Calculations on the (110) surface plane of NiRu2Hf3 (#123) (11.3 Å film) with DFT (PBEsol) yield a work function φ of 4.34 eV.

Calculations on Mo4V (#12) with DFT (PBEsol) yield an E_form of -0.08 eV per atom.

Calculations on ordered Sr0.5Ca0.5Se0.5S1.5 (#39) with DFT (PBEsol) yield a theoretical band-gap energy of 0.75 eV.

With hybrid DFT (HSE06), we obtain for PbCuF6 (#148) a net spin moment of 0.12 μB/atom.

Calculations on Ga substituting for Zn in Mg2ZnS2Se (Cmc21) (1 in 8) with DFT (PBEsol) yield a substitution energy E_sub of 1.41 eV.

With DFT (r2SCAN), we obtain for a neutral missing platinum atom (site 4 of 4) in Pt8LaCa3 (#1) (36-atom cell) a N(E) within ~0.4 eV of E_F of 0.562 states/eV per atom.

Calculations on the (110) surface plane of SnAg4 (#87) (13.8 Å film) with PET-MAD-S 1.6 (machine-learned potential) yield a specific surface energy of 0.98 J m-2.

Calculations on ordered Ag2Se0.25Te0.75 (#1) with hybrid DFT (HSE06) yield a theoretical max. energy gap near E_F of 0.607 eV and a theoretical energy of the lowest unoccupied state relative to the highest occupied state of 0.607 eV.

Calculations on the (10-10) surface plane of Sn2Ga3RhY3 (#189) (18.6 Å film) with optB86b-vdW yield a work function φ of 3.63 eV.

With hybrid DFT (HSE06), we obtain for a neutral missing chlorine atom in a sheet of PdCl2 (36-atom cell) a theoretical max. energy gap near E_F of 1.688 eV, a theoretical energy of the lowest unoccupied state relative to the highest occupied state of 1.688 eV, a net spin magnetisation per cell of 1 μB and a maximum site-projected spin moment of 0.701 μB.

With hybrid DFT (HSE06), we obtain for ordered Ta0.5Nb0.5W2Mo (#115) an E_form of -0.11 eV per atom.

Calculations on ordered Rb0.5K0.5MnF3 (#121) with hybrid DFT (HSE06) (remark: not the ground state) yield a maximum site-projected spin moment of 4.652 μB.